DFT results

| formula | symmetry | functional | energy of formation [eV per atom] |
|---|---|---|---|
| BaFeNO5 | Cm | PBE+U | -1.72 |
| Zr₂Ag₂In₃Sn | Fmmm | DFT-PBEsol | -0.33 |
| Mn₆O | P-31m | DFT-PBEsol | -0.24 |
| MnAu₄In₃ | I4/mmm | DFT-PBEsol | -0.08 |